crystal; symmetry; method; result
Cr2NdSi2; #139; DFT-r2SCAN; "mean Bader effective charge QB of Nd 1.48 e; mean Bader effective charge QB of Cr 0.46 e; mean Bader effective charge QB of Si -1.20 e"
CoF6Rb3; #12; r2SCAN+U; "mean Bader effective charge QB of Rb 0.91 e; mean Bader effective charge QB of Co 1.99 e; mean Bader effective charge QB of F -0.79 e"
CuBS2; P21; DFT-r2SCAN; "mean Bader effective charge QB of Cu 0.57 e; mean Bader effective charge QB of B 1.68 e; mean Bader effective charge QB of S -1.13 e"
Ag3Br7Ru; #8; r2SCAN+rVV10; "mean Bader effective charge QB of Ag 0.53 e; mean Bader effective charge QB of Ru 1.04 e; mean Bader effective charge QB of Br -0.38 e"